Calculated properties

| Crystal | Symmetry | Case | Method | Remark | Result |
|---|---|---|---|---|---|
| amorphous SiO₂ with an areal OH density of 4.1 groups/nm² | - | reaction O-H* + O-NbF4* → (O)2NbF3* + HF (later ligand exchange; following O-H* + NbF5 → O-NbF4* + HF; the grafted Nb is bonded to one O and one OH of the surface), 1.45 nm² cell | r²SCAN+rVV10 | this method missed its lab check on barriers; a lower path may exist; one patch of a glass that a learned potential made; the saddle may be that of another motion | activation barrier 1.15 eV; reverse barrier (from the adsorbed products) 0.03 eV; overall barrier (largest rise from any state to a later one, desorption included) 1.46 eV |
| theta-Al₂O₃ | C2/m, monoclinic | Hf_Al-V_Al pair, charge +1, spin 3/2, on the Al site with 4 O at a mean 1.77 Å and the Al site with 4 O at a mean 1.77 Å, about Cs symmetry, nucleus: Hf with 6 O at 1.98 to 2.16 Å, part of the defect, 3.41 Å from the atom with the most spin | DD-PBE0 on HSE06 geometries | the ground state is unsure | net spin on the atom (in its Voronoi cell) -0.006 electrons |
| HfN | Fm3̄m, cubic | Cd_N | optB86b-vdW on r²SCAN geometries | not checked against measurements | solution energy (against bulk Cd and N2) 10.28 eV |
| near-interface As vacancy at Al₂O₃ on As-terminated In₀.₅Ga₀.₅As(001) | - | 6.8 Å into the In0.5Ga0.5As from interface 1, the upper As-terminated (001) face of In0.5Ga0.5As against Al2O3, at a site bonded to 2 Ga + 2 In | HSE06 | one site in one model; one charge is only metastable; this method missed its lab check | vertical level above valence band of In0.5Ga0.5As (charge 0 to +1) 0.30 eV; relaxation energy after the vertical transition (charge 0 to +1) 0.46 eV; mass-weighted displacement ΔQ between the charge states (+1/0) 5.9 amu^½ Å |
| pristine (001) facet of C54-type TiSi₂ | - | C atom (bonded to 3 H and F) of intact adsorbed CH3F, coverage 0.64 per nm² | RPBE ΔSCF on r²SCAN+rVV10 geometries | its lab check passed, but had no case like this; the thin slab distorts; the surface is metastable, as it has a lower form | core-level C 1s binding energy (from the Fermi level, calibrated to one measured line) 287.37 eV |
| homogeneous gas reaction Nb(CH₃)₃Cl₂ + NH₂ → Nb(CH₂)(CH₃)₂Cl₂ + NH₃ (abstraction route) | - | - | PW6B95-D3(BJ)//ωB97X-D3(BJ) | the same calculation in ωB97M-V missed its lab check on activation energies | activation enthalpy at 298 K (from separated reactants, doublet path) 13.7 kJ/mol |
| wurtzite GaN | - | Au_Ga, charge +1, spin 3/2, about C3v symmetry, nucleus: N with 4 Ga at 1.94 to 1.95 Å, 4.92 Å from the atom with the most spin, mean of 3 alike | r²SCAN on HSE06 geometries | in a test radical the isotropic part was over 25% off the all-electron value | isotropic ¹⁴N hyperfine coupling a 1.13 MHz; axial ¹⁴N hyperfine coupling b (A∥ = a + 2b) 0.53 MHz |
| Ti₂AlC | P6₃/mmc, hexagonal | one Cl atom captured by the Al monovacancy, Cl next to 6 Ti and 6 Al, including the vacancy's formation, Cl taken from HCl with release of H2, removed Al referred to the pure element | r²SCAN+rVV10 on rescaled r²SCAN geometries | not checked against measurements | solution energy (without zero-point energy) 0.95 eV; solution energy (with zero-point energy from r2SCAN) 0.93 eV |
| amorphous Ga-Zn oxide (Ga:Zn = 1:2) | - | metal with a share of the trapped electrons at interstitial H (charge -1; with two electrons trapped on metals) | r²SCAN ΔSCF | not checked against measurements; a learned potential made the glass; without the cell's charged background, about 0.2 eV higher per unit of positive charge; some sites may ionize in a larger cell; some sites aren't minima in HSE06; most sites include a lasting rearrangement of the glass; most sites are probably less stable than at charge +1 | core-level Ga 2p binding-energy shift (relative to its element's mean in the defect-free film, mean over 18 sites where that is Ga) -0.68 eV; core-level Ga 2p binding-energy shift (relative to its element's mean in the defect-free film, lowest of 18 sites where that is Ga) -1.26 eV; core-level Ga 2p binding-energy shift (relative to its element's mean in the defect-free film, highest of 18 sites where that is Ga) 0.09 eV |
| surface-hydroxylated bixbyite-structured In₂O₃(111) bearing 3.4 bridge-bonded OH per nm² | - | surface O atom (bonded to H and In, and to Ga of the adsorbate; 0.8 Å above the adsorbate-free surface's top heavy atom) beside the adsorbed product of the step O-GaMe2* + H2O → O-GaMe(OH)* + CH4 (earlier: GaMe3 binds at O-H and loses Me as CH4), coverage 0.56 per nm² | r²SCAN ΔSCF on r²SCAN+rVV10 geometries | its lab check passed, but had no case like this; the product may have lower forms | core-level O 1s binding energy (from the vacuum level of the adsorbate-free surface, calibrated to one measured line) 536.05 eV; core-level O 1s binding-energy shift (relative to the substrate's own line) 2.18 eV; initial-state part of the O 1s shift (relative to the substrate's own line) 0.77 eV; final-state (screening) part of the O 1s shift (relative to the substrate's own line) 1.41 eV |
| Ir(111), with a quarter layer of O in fcc hollows (2×2) | - | band of the Pt-C stretch of CH3 bonded to Pt (2 modes per cell) at the reacting site after the step Pt(MeCp)Me3 → C9H15Pt* + H* (Pt(MeCp)Me3 dissociates at a C-H bond of the ring's methyl), 1.0 nm² cell | r²SCAN+rVV10 | such values missed their lab check in r2SCAN+rVV10; the product may have lower forms | harmonic wavenumber (intensity-weighted mean) 576 cm-1; harmonic wavenumber with D in place of H 529 cm-1 |
| MoF₅* + Si* → MoF₄* + SiF* at the Si-terminated (112) facet of tetragonal MoSi₂ with 16.9 Si per nm² already preadsorbed | - | 1.24 nm² cell | optB88-vdW//rev-vdW-DF2 | the same calculation in rev-vdW-DF2 missed its lab check on clean surfaces' barriers; the surface itself rearranges; the layer rearranges into a lower form than its reference; an adsorbed state may be short-lived; a ligand has nearly left the adsorbed molecule; the layer has a lower arrangement that the search missed | activation barrier from the separately adsorbed reactants 0.58 eV |